scandium-doped tetragonal HfO2 (space group P42/nmc) with Sc on 6.25% of its cation sites and compensating vacancies on 1.56% of its O sites, clamped to the polar phase's (001) plane at -1% biaxial strain, in its own lowest orientation, one quasi-random Hf30Sc2O63 cell | r2SCAN+rVV10 | average first-shell bond length of Sc: 2.158 angstrom
8-formula-unit CaTiO3 perovskite supercell with 1 La substituted for Ca and 1 Sc for Ti, one quasi-random cell, stress-free, space group P1 | r2SCAN+rVV10 (remark: not checked against measurements) | average bond length dav of Sc: 2.063 angstrom | minimum bond length around Sc: 2.049 angstrom | effective coordination number (ECoN) of Sc: 6 | maximum displacement of scandium atoms from their ideal sites: 0.02 angstrom | maximum displacement of oxygen atoms from their ideal sites: 0.52 angstrom